- wurtzite-type GaN with magnesium substituted on 16.7% and silicon on 16.7% of the cation sites, (0001) film, equibiaxial strain +2%, one SQS realization, cell contents Ga32Mg8Si8N48: DFT (LDA) (remark: not checked against measurements) thickness-extensional coupling factor squared, k_t² 5.0 %
- 4H-SiC (space group P63mc), interstitial C next to interstitial H, 4H polytype, charge -1, C1 symmetry, atom: the defect's H, with 1 C as neighbours: DFT (r2SCAN) (remark: further local modes may be missing) maximum eigenvalue of the atom's 3×3 on-site Hessian block (all other atoms frozen) 30.8 eV/Å², self-force constant along the middle principal axis with the rest of the lattice frozen 7.40 eV/Å², self-force constant along the softest principal axis with the rest of the lattice frozen 4.23 eV/Å², harmonic ZPE(H) − ZPE(D) 95 meV
- unpassivated, adsorbate-free p(2x2) Si0.5Ge0.5(100) with buckled surface dimers, BCl3 adsorbed, surface cell area 1.22 nm², p = 10 Pa: transition-state theory on HSE06-D3(BJ)//r2SCAN+rVV10 (remark: not checked against measurements; one random arrangement of the alloy) base-10 logarithm of the equilibrium fractional coverage of the intact adsorbate at 250 °C, without reactions -6.6
- single O atom inserted into amorphous Ti35Al15N50, in one cell, at the highest saddle of the easiest endless path, with nearby atoms Ti 1.80, Ti 1.94, N 2.41 Å away, without zero-point energy: PBEsol on rescaled r2SCAN geometries (remark: not checked against measurements; a most stable site has a host atom moved to another place, and a lower one may have been missed; for H in metallic glasses such barriers are mostly above the measured ones; a learned potential made the glass) diffusion barrier 3.16 eV
- cyclo[CH(SiI)CHCHCHCH] adsorbed on Si-terminated CoSi2(111): rev-vdW-DF2 (remark: this method missed its lab check) formation energy with HI(g), SiH4(g), CH4(g) and H2(g) as reference species 3.88 eV
- Y_Se in free-standing monolayer 2H-MoSe2: hybrid DFT (HSE06) (remark: such sites, shapes and spins missed their lab check) total spin moment, charge state -1 0.0 μ_B, nearest-neighbour Y–Mo distance in charge state -1 2.89 Å, Bader partial charge on the Y atom, cell charge -1 1.51 e
- WBr5(ads) → WBr4(ads) + Br(ads) on the W(110) surface: optB88-vdW//rev-vdW-DF2 (remark: the same calculation in rev-vdW-DF2 missed its lab check; it probably has a faster way to split; further bonds break past the saddle) E_TS − E_IS, with the adsorbed reactant as initial state 0.03 eV, transition-state level on the energy profile, with the gas-phase reactant as zero -5.90 eV
- tetragonal (P42/nmc) ZrO2 with Gd on 6.25% of the cation sites and compensating vacancies on 1.56% of the O sites, clamped to the polar phase's (111) plane at +2% biaxial strain, in its own lowest orientation, one quasi-random Zr30Gd2O63 cell: DFT-PBEsol (remark: the same calculation in r2SCAN+rVV10 missed its lab check; the tetragonal cell is distorted, and is tetragonal only on average) ΔE relative to the polar Pca2_1 film -7.6 meV per formula unit
- clean Cu(111), surface Cu atom (bonded to 9 Cu, and to N of the adsorbate; 0.1 Å above the adsorbate-free surface's top heavy atom; one of 2 alike) beside intact adsorbed NH2, coverage = 1.14/nm2: r2SCAN on r2SCAN+rVV10 geometries net Bader charge of the copper atom in the ground state 0.20 e, Bader charge on Cu in the core-hole state, including the charge of the hole 0.69 e
- reaction Hacac* → acac* + H* on Si-terminated MnP-type RhSi(011) (axes b < a < c), Hacac: acetylacetone (enol), acac: acetylacetonate: rev-vdW-DF2 (remark: the barrier may be too low, as DFT didn't follow the whole path) transition-state O–H bond length for the bond being broken 1.37 Å, ν_imag of the transition state (magnitude, slab frozen) 566 cm^-1, Bader charge on the adsorbate in the transition state (net) -1.16 e, zero-point energy contribution to the forward activation barrier -0.17 eV
- splitting of surface-bound SiO into adsorbed oxygen and silicon atoms on Ru(0001): r2SCAN+rVV10//rev-vdW-DF2 (remark: not checked against measurements) ΔE of reaction with adsorbates at infinite separation -0.49 eV
- asymmetric 27.8° grain boundary (2 -8 7)/(-10 4 1) (Σ13) in L12 Al3Lu: LAK + Landauer transport (remark: the same calculation in r2SCAN missed its lab check on pure metals' clean boundaries; a lower structure may exist) areal resistance 1.83 fΩ m², average probability that an electron coming from the (2 -8 7) grain is reflected 50.7 %, average probability that an electron coming from the (-10 4 1) grain is reflected 51.4 %, Landauer conductance per unit area 0.2784 ×10¹⁵ S/m²
- SiGe (F-43m) with Ga on 3.7% of the Si sites (8.7×10²⁰ cm⁻³), ordered alloy, periodic array of neutral dopants, at the undoped r2SCAN lattice, no spin-orbit coupling: DFT (r2SCAN) (remark: not checked against measurements) E_VBM − E_F 0.327 eV, depth of the Fermi level below the CBM 1.021 eV
- antipolar orthorhombic (Pbca) HfO2 with Zr on 75% of the cation sites, with the dopants filling adjacent cation planes in turn, normal to the polar phase's a axis, fully relaxed Zr24Hf8O64 supercell: DFT-PBEsol short lattice constant of the pseudocubic cell 5.014 Å, median of the three pseudocubic lattice parameters 5.065 Å, max(a_pc, b_pc, c_pc) 5.241 Å
- thermal ALD of Ir on Ir(111) using sequential pulses of Ir(C2H4)2(acac), O2 and NH3, doses: 10 Pa for 2 s then 100 Pa for 10 s then 100 Pa for 10 s, with 5 s purges, acac: acetylacetonate: a mean-field microkinetic model on optB88-vdW//rev-vdW-DF2 (worse than guessing on published processes) (remark: this model missed its lab check; the model has no sink for the precursor's carbon, so any that stays limits growth; no sign that the precursor is stable; near this end, the outcome rests on a by-product's vapour pressure, which is very unsure) high-temperature end of the ALD window for a scan from 50 to 400 °C 325 °C
- isolated neutral Sb–Xe atom pair, energetically most favorable electronic state identified: scalar-relativistic r2SCAN HOMO energy at 0.8 Å -3.59 eV, HOMO energy at 0.9 Å -2.58 eV, HOMO energy at 1 Å -2.73 eV, HOMO energy at 1.1 Å -3.01 eV, HOMO energy at 1.2 Å -3.20 eV, HOMO energy at 1.3 Å -3.32 eV